Crystal; Symmetry; Method; Calculated min. direct gap [eV]
MnAgCs₂S₄; Fddd, No. 70; r2SCAN+rVV10; 0.74